rev-vdW-DF2 run on SiO2 (amorphous, surface OH: 4.1 nm⁻²), band of the O-H stretch of hydrogen-bonded OH bonded to Si (one mode per cell) at the reacting site before the step O-H* + O-HfBr3* → (O)2HfBr2* + HBr (earlier: HfBr4 binds at O-H and loses Br as HBr), simulation cell of 1.5 nm² (remark: one small patch, and a learned potential made the glass) finished: average bond length for the stretching mode = 0.988 angstrom
rev-vdW-DF2 run on solid Cr(C10H14O)(CO)3 (C10H14O has SMILES CCOCCc1ccccc1), crystal of discrete molecules packed in P21/c, 4 f.u. in the primitive cell finished: mean distance between bonded chromium and carbon atoms = 2.093 angstrom, min. intermol. O-H dist. = 2.41 angstrom, min. intermol. C-H dist. = 2.72 angstrom, closest intermolecular H···H contact = 2.17 angstrom, min. intermol. Cr-C dist. = 4.34 angstrom
r2SCAN molecular dynamics run on amorphous HfO2 with 6.7 OH per nm², then modified (added HCl: 0.8 per nm²), recoil ejection of HfCl from the surface, kick along the outward normal to the group HfCl as a whole, which has 6 Hf-O bonds to the surface and whose Hf lies 3.26 Å below the highest atom, 1.19 nm² cell at 0 K, one trajectory after a recoil of 20.41 eV (remark: may be off, as the trajectory didn't conserve energy well; a learned potential made the glass) finished: HfClO(OH) exit angle relative to the normal as it clears the surface = 24 deg, in-plane centre-of-mass kinetic energy of the HfClO(OH) group as it comes free = 0.35 eV, internal (rotational + vibrational) kinetic energy of the ejected HfClO(OH) as it comes clear = 0.97 eV, kinetic energy Ek of the slab as the HfClO(OH) comes free of the surface = 2.88 eV, maximum atomic displacement in the slab as the HfClO(OH) clears the surface = 4.61 angstrom
HSE06 hybrid DFT run on monoclinic zirconium oxide, Ir atom occupying a Zr lattice site, charge +2, spin 3/2, about C1 symmetry, nucleus: O with 1 Ir at 1.98 Å and 3 Zr at 2.23 to 2.42 Å, 1.98 Å from the atom with the most spin finished: Fermi contact hyperfine coupling a_iso of ¹⁷O = -4.44 MHz, A_dip(¹⁷O) (A∥ = A_iso + 2A_dip) = 4.42 MHz, ¹⁷O quadrupole coupling constant = -4.96 MHz, asymmetry of the EFG tensor = 0.13, Voronoi atomic spin population ρ = 0.136 electrons, s-projected spin magnetization within the atom's PAW sphere = 0.002 electrons